DFT-HSE06 run on BaMgAg2In(100) surface (I-4m2), 6.8 Å slab finished: calculated energy gap = 0.00 eV